DFT results

compound  symmetry  theory  result
Sc2InYN4  Cmmm  DFT-PBE  Hill shear modulus 110.0 GPa; aggregate Young's modulus Y (VRH) 273.1 GPa
LaScTa2O8  P2  SevenNet-l3i5+D3(BJ) (machine-learned potential)  Hill shear modulus 51.08 GPa; aggregate Young's modulus Y (VRH) 136.0 GPa; νH 0.332; polycrystalline longitudinal elastic wave velocity vl 5.291 km/s; polycrystalline shear wave velocity 2.655 km/s; elastic-constant Debye temperature TD 378.3 K